PBEsol ΔSCF on r2SCAN+rVV10 geometries predicts that an O atom (in C9H21O3Ti; bonded to C and Ti; accepting an H bond from N; one of 3 alike) of the adsorbed product of the step N-H* + Ti(OiPr)4 → N-Ti(OiPr)3* + iPrOH on TiN(111) slab capped by a complete layer of NH in place of the next N plane (adsorbed at a surface density of 1.08 × 10¹⁴ per cm²) (remark: not checked against measurements; an idealized termination; the product may have lower forms; the hole is probably overscreened in this small cell) has a core-level O 1s binding-energy shift (relative to O bonded to C and Ti in gaseous Ti(OiPr)4, after adding the adsorbate-free surface's work function) of -1.79 eV.

DD-r2SCAN gives a V_Al-Ga_Al pair in wurtzite AlN (space group P6_3mc) (M_tot = 2 μ_B at q = +1, M_tot = 3 μ_B at q = 0) (remark: may be a broken-symmetry spin state; such values missed their lab check) an emission width at 0 K (hole capture at charge 0) of 0.53 eV.

PBE0-D3(BJ)//ωB97X-D3(BJ) gives the reactant adduct in the vapor-phase protolysis step HfI4 + HCOOH → Hf(HCOO)I3 + HI (singlet spin state) (remark: not checked against measurements) an enthalpy at 298 K relative to the separated reactants of -66.0 kJ/mol.

DFT (r2SCAN) gives the F-for-O substitution in amorphous In-Ga oxide with 1 In to every 1 Ga (mean value over the sites) (remark: a learned potential made the glass; not checked against measurements; the sites that gave a value needn't be typical) a Fermi level, counted upwards from the conduction band minimum, at which the ion takes two electrons and parts into a neutral O vacancy and a distant ion (charge +1) of 0.73 eV.